4H-SiC(0001), with one H on each top Si atom, after replacing 9.2 H per nm² by I, 0.98 nm² cell by HSE06//r2SCAN+rVV10 (remark: a rebuilt layer, which a real surface needn't reach; on the hexagonally stacked one of this polytype's two terraces; r2SCAN+rVV10 missed its lab check on level shifts) => Ev of the slab's upper half relative to E_vac -5.90 eV, conduction band edge of the slab's upper half on the absolute (vacuum) scale -4.62 eV
restructured clean β-Si3N4(0001) after a surface chlorine uptake of 2.7 atoms nm⁻², 1.50 nm² cell by HSE06//r2SCAN+rVV10 (remark: a rebuilt layer, which a real surface needn't reach) => Ev of the slab's upper half relative to E_vac -6.17 eV, conduction band edge of the slab's upper half on the absolute (vacuum) scale -3.59 eV
MgO(111) pre-hydroxylated to 13.1 bridging OH/nm², with 6.6 OH/nm² subsequently displaced by Br, 0.92 nm² cell by r2SCAN+rVV10 (remark: a rebuilt layer, which a real surface needn't reach) => Ev of the slab's upper half relative to E_vac -7.47 eV
Ge(100)-(2×1), with one OH and one H on each dimer, and every OH on the same side of the row, after replacing 1.6 OH per nm² by F, 1.28 nm² cell by HSE06//r2SCAN+rVV10 (remark: r2SCAN+rVV10 missed its lab check on level shifts) => Ev of the slab's upper half relative to E_vac -5.80 eV, conduction band edge of the slab's upper half on the absolute (vacuum) scale -4.04 eV